Q: What does HSE06 + SOC give for BiCuW2O8 (P-1, #2)?
A: The undoped Seebeck coefficient (best conducting, 900 K) is -945 μV/K, the undoped Seebeck coefficient (second, 900 K) is -287 μV/K and the undoped Seebeck coefficient (third, 900 K) is -114 μV/K.

Q: What does r2SCAN + SOC give for hole transport in double perovskite Ca2TiSiO6?
A: The Seebeck coefficient at 300 K (doping 1e+18 per cm³) is 694 μV/K, the Seebeck coefficient at 300 K (doping 1e+19 per cm³) is 496 μV/K, the Seebeck coefficient at 300 K (doping 1e+20 per cm³) is 302 μV/K and the Seebeck coefficient at 300 K (doping 1e+21 per cm³) is 134 μV/K.

Task: estimate the r²SCAN result for Tb2Co2I (P63/mmc).
Answer: highest phonon frequency 286 cm-1, mean phonon frequency 123 cm-1, Debye temperature of the mean phonon frequency 235 K, widest phonon gap 0 cm-1, zero point energy 22.8 meV/atom and isochoric specific heat at 298 K 0.214 J/(g K)

Q: What does r²SCAN give for Na2Ti3O7 (P21/m)?
A: The highest phonon frequency is 955 cm-1, the highest longitudinal phonon frequency at gamma is 955 cm-1, the mean phonon frequency is 358 cm-1, the Debye temperature of the mean phonon frequency is 687 K, the widest phonon gap is 12 cm-1 and the zero point energy is 66.6 meV/atom.

Task: estimate the HSE06 + SOC result for CB electrons in K2CuTaSe4 (Fddd, #70).
Answer: Seebeck coefficient at 900 K (doping 1e+18 per cm³) -759 μV/K, Seebeck coefficient at 900 K (doping 1e+19 per cm³) -560 μV/K, Seebeck coefficient at 900 K (doping 1e+20 per cm³) -362 μV/K and Seebeck coefficient at 900 K (doping 1e+21 per cm³) -163 μV/K

Q: What does r2SCAN + SOC give for C12H10Br4Hg2N4 (P-1, #2) (remark: The holes are so heavy that they may hop rather than move in bands, which the calculation assumes)?
A: The undoped Seebeck coefficient (best conducting, 900 K) is -181 μV/K, the undoped Seebeck coefficient (second, 900 K) is 675 μV/K and the undoped Seebeck coefficient (third, 900 K) is -607 μV/K.

Task: estimate the r2SCAN and r2SCAN+rVV10 result for Sr3Bi2Se6 (R-3m, #166).
Answer: highest polar longitudinal frequency 214 cm-1

Task: estimate the HSE06 + SOC result for electrons in AgO (P21/c).
Answer: Seebeck coefficient at 900 K (doping 1e+18 per cm³) -274 μV/K, Seebeck coefficient at 900 K (doping 1e+19 per cm³) -463 μV/K, Seebeck coefficient at 900 K (doping 1e+20 per cm³) -317 μV/K and Seebeck coefficient at 900 K (doping 1e+21 per cm³) -134 μV/K